We ran r²SCAN + SOC on TiP-type HfP (remark: The undoped crystal's own electrons and holes change the coefficient by 10 μV/K or more up to 10²¹ per cm³ at 300 K, up to 10²¹ at 600 K and up to 10²¹ at 900 K, and the second set's often at heavier doping and lower temperature too. Those values, of which some even have their sign reversed, hang on the overlap, and on giving electrons and holes the same relaxation time. r2SCAN can close a real gap) and found that its number density of carriers of each sign without doping at 300 K is 1.1e+21 cm^-3, its number density of carriers of each sign without doping at 600 K is 1.2e+21 cm^-3 and its number density of carriers of each sign without doping at 900 K is 1.3e+21 cm^-3.